DFT results

RbPdCrF<sub>6</sub> (Imma, No. 74) by r²SCAN+U → magnetic moment per atom 0.11 μB per atom
Cs<sub>2</sub>NbOCl<sub>5</sub> (I4mm, No. 107) by r²SCANh → magnetic moment per atom 0.00 μB per atom
CaPtSn<sub>2</sub>O<sub>6</sub> (Cmmm, No. 65) by HSE → calculated E<sub>g</sub>^dir 2.16 eV, crystallographic density D<sub>x</sub> 7.49 g/cc
Pt2TiSi (Cmcm), no spin by r²SCAN → formation enthalpy -0.94 eV per atom